* Ge4S2SeTe [R3m, no. 160], neutral S on the Se site (S_Se), 32-site supercell, all Δμ = 0 relative to the elemental phases: r2SCAN+SOC (remark: doubtful: it includes the strain energy of another functional's geometry) defect formation enthalpy ΔHf -0.01 eV
* GeKNaO3 [Pna21, no. 33], neutral Ge vacancy defect (Vac_Ge), 48-atom supercell: vdW-DF total magnetic moment per cell 2 Bohr magnetons, maximum local spin moment 0.921 Bohr magnetons
* F5LaZn [C2/c, no. 15], neutral Zn vacancy defect (Vac_Zn), 28-atom supercell: DD-r2SCANH calculated width of the largest electronic gap close to EF 7.045 eV, calculated energy gap between occupied and unoccupied states 4.281 eV, total magnetic moment per cell 2 Bohr magnetons, maximum local spin moment 0.326 Bohr magnetons
* As2Te5 [C2/m, no. 12], neutral native Te interstitial (Te_i), in the tellurium-rich limit, using a cell of 35 atoms: r2SCAN+D3(BJ) (remark: doubtful: it includes the strain energy of another functional's geometry) defect formation enthalpy ΔHf 1.26 eV
* Al2SbP [I-42d]: r²SCAN energy relative to the composition-weighted average of AlP and AlSb in their P42/mnm forms 77.22 meV per atom
* BSe [R3m], sheet, 4 layers: TASK EA 2.40 eV
* As2SSc4Se [P2/m, no. 10]: r²SCAN DOS near EF (about ±0.4 eV) 0.388 states/eV per atom
* AgCuGeHgTe4 [I-4, no. 82]: r²SCAN lattice parameter a 6.325 Å, cell length c 12.16 Å
* AlCoIrTi [P4mm, no. 99], (110) face, 10.6 Å thick: HSE03 DOS near EF (about ±0.2 eV) 0.322 states/eV per atom
* PdCu3Au [Cm]: r²SCAN calculated density 12.14 g/cm^3, average nearest-neighbor distance ⟨dNN⟩ 2.598 Å, lattice parameter a 8.293 Å, b 3.813 Å, cell length c 5.863 Å, interaxial angle β in the conventional cell 133.2 deg
* PtNb2S4Se2 [C2/m]: HSE06+D3(BJ) calculated band gap 0.00 eV
* AgLa8Rh5 [I-4, no. 82], Pd incorporated on the Rh sublattice (Pd_Rh) (site 2 of 2), substitution level 1/10: r²SCAN lattice parameter a 9.184 Å, cell length c 8.922 Å, ⟨d⟩ from the doped site to its 4 NNs 2.940 Å, atomic volume change ΔΩ/Ω0 0.611 %
* Sc2InN [P63/mmc]: r²SCAN mean atomic volume 17.1 Å3/atom
* Sc4TiN4 [I4/m], W substituting for Sc, 1 in 16: r2SCAN+SOC DOS near EF (about ±0.4 eV) 0.403 states/eV per atom
* F6Na2Th [P321, no. 150], (10-10) face, 5.2 Å thick: r2SCAN+SOC (remark: doubtful: it includes the strain energy of another functional's geometry) surface energy 0.36 J m⁻²
* CdRbSe2Tl [C2/m, no. 12], (010) face, 6.6 Å thick: PBEsol+D3(BJ) E_vac − E_VBM 3.92 eV
* FeHf4Si [P4/mcc, no. 124], (101) face, 6.1 Å thick: r²SCAN WF 3.79 eV
* CTi2 [I41/amd, no. 141], Sb incorporated on the Ti sublattice (Sb_Ti), substitution level 1/16: r²SCAN DOS near EF (about ±0.4 eV) 0.554 states/eV per atom
* C6NbSi3Ta2 [P3m1, no. 156], N incorporated on the C sublattice (N_C) (site 6 of 6), substitution level 1/24: SOGGA11 DOS near EF (about ±0.4 eV) 0.178 states/eV per atom
* Al3IrLa [I4mm, no. 107], (100) face, 6.4 Å thick: HSE DOS near EF (about ±0.2 eV) 0.503 states/eV per atom
* Cd3SSe2 [P63mc, no. 186]: Stillinger-Weber (force field) mean atomic volume 26.7 Å3/atom
* CdI4Pb [C2/m, no. 12], Al incorporated on the Cd sublattice (Al_Cd), substitution level 1/6: HSE06+D3(BJ) (remark: doubtful: a missing or small moment may come from starting with too little spin, or none) calculated width of the largest electronic gap close to EF 1.770 eV, calculated energy gap between occupied and unoccupied states 0.000 eV
* ZrTiF6 [R-3m]: HSE maximum local spin moment 1.387 Bohr magnetons
* Al2GeMgN4 [I-42m, no. 121], (100) face, 9.0 Å thick: LDA E_vac − E_VBM 6.21 eV